Q: What does r2SCAN+rVV10 give for SiH(NMe2)3 adsorbed on bare amorphous InGaZnO4 (molecular adsorption, coverage 0.86 nm⁻²) (remark: one small patch, and a learned potential made the glass; at best metastable, as a reacted form is lower in r2SCAN+rVV10; a bond of the surface opens)?
A: The shortest adsorbate–surface N–Ga distance is 1.94 angstrom, the shortest adsorbate–surface Si–O distance is 1.70 angstrom, the largest Si-N bond length change upon adsorption is 0.257 angstrom, the largest C-N bond length change upon adsorption is 0.044 angstrom and the largest Si-H bond length change upon adsorption is 0.031 angstrom.

Task: estimate the r2SCAN+rVV10 result for HNMe2 adsorbed on bare GaAs(110) (molecular adsorption, coverage 0.74 nm⁻²).
Answer: shortest adsorbate–surface N–Ga distance 2.13 angstrom, largest C-N bond length change upon adsorption 0.023 angstrom, largest C-H bond length change upon adsorption -0.011 angstrom and largest N-H bond length change upon adsorption 0.011 angstrom